Computed values

NiNb4P (space group #124) by r2SCAN → root-mean-square Fermi velocity 2.64 10⁵ m/s
SnCdNi3S2 (space group #166) by phonons alone in PBEsol, at 300 K → mean free path of electrons at 300 K 9.9 nm
CdCN2 (space group #166) by r2SCAN → electronic permittivity 4.14, lowest optical vibration at Γ 194 cm⁻¹, highest vibration at Γ, with the longitudinal shift 2218 cm⁻¹
Ta10HfO25 (space group #115), wavelength: 633, thickness: 10 by r2SCAN, from the optical spectrum → plasma energy of the free electrons 2.41 eV
Li2PdPb (space group F-43m) by derived from r2SCAN and from Eliashberg theory (on PBEsol's linear response) → thermodynamic critical field at 0 K 4 mT
LiIn2SbO6 (space group Pmn21) by r2SCAN → calculated band gap 2.6 eV
LaSbTe4 (space group #99) by r2SCAN+D4 → magnetic moment 0.0 μB/atom
GdCo2RhB2 (space group Cmmm) by r2SCAN → formation energy -0.5 eV/atom
CuSeCN (space group #186) by r2SCAN+rVV10 → static dielectric constant 5
olivine-type YNaGeO4 by HSE06 → calculated band gap 5.5 eV
YSeS (space group #129) by r2SCAN → least plasma energy over polarisations 0.95 eV, share of sunlight that a flat surface absorbs 42 %, plasmonic quality −ε1/ε2 at 633 nm 1.01, reflectance at 633 nm 66 %, transmittance of daylight through a film 10 nm thick 86 %
Bi3Sr4 (space group #220) by PBEsol, Reuss's bound at 300 K → Reuss bulk modulus at 300 K by PBEsol 29.6 GPa